potassium vanadium chloride (KVCl6) (No. 216), +1% uniaxial strain along [111] by SevenNet-0 (machine-learned potential) → E_strained − E_unstrained 0.083 meV/atom, longitudinal stress in uniaxial tension (+) or compression (−) 0.087 GPa